{"formula": "NbCaO4", "sg": "P-1", "case": "(100) surface plane, O-terminated, with O and Ca beneath", "xc": "r²SCAN", "calculated energy gap at the surface [eV]": 3.53}
{"formula": "SrBa2O3", "sg": "Immm", "case": "(001) surface plane, Ba-terminated, with O beneath", "xc": "r²SCAN", "E − E_VBM of occupied surface states [eV]": 0.21, "directionally averaged tensile surface stress [N/m]": 1.2}